ZrV2Sn (Fm-3m) by r²SCAN -> formation energy per atom -0.4 eV/atom
gamma-NaFeO2 by PBE+U -> formation energy per atom -1.8 eV/atom [observed: Na2Fe2O4 (phase not stated): formation enthalpy = -1330.5 kJ/mol (298 K)]
VSBr (Pmmn) by r2SCAN+rVV10 -> formation energy per atom -1.2 eV/atom
KCd4Pb (Cmcm) by r²SCAN -> ρ 6.61 g/cm^3, decomposition energy ΔEd (compound minus competing phases) 41 meV/atom, E_coh per atom 1.44 eV/atom, total density of states (TDOS) at EF 0.30 per eV per atom
LuFeO3 (R3c) by r²SCAN -> computed smallest valence-to-conduction band separation at the same k-point 2.18 eV [observed: LuFeO3 (orthorhombic perovskite, Pnma): optical gap = 2.06 eV (powder, UV-visible absorbance)]
CsYZn3Se5 (R3m) by r²SCAN -> ρ 5.09 g/cm^3, decomposition energy ΔEd (compound minus competing phases) 52 meV/atom, E_coh per atom 3.47 eV/atom
LaCuSn2 (P4/nmm) by r²SCAN -> formation energy per atom -0.5 eV/atom
Rh3TiTe6 (P-31c) by r²SCAN -> volume per atom 24 Å³/atom
CsAu (P42/nmc) by r²SCAN -> ρ 6.77 g/cm^3, E_coh per atom 2.38 eV/atom [observed: CsAu (CsCl type, Pm-3m): density = 7.065 g/cm³]
Ruddlesden-Popper Sr2CoO4 by r²SCAN -> formation energy per atom -2.3 eV/atom
MgCo2MnO4 (P2) by r2SCAN+U -> formation energy per atom -1.9 eV/atom
Pt5CuBe (P4/mmm) by r²SCAN -> volume per atom 14 Å³/atom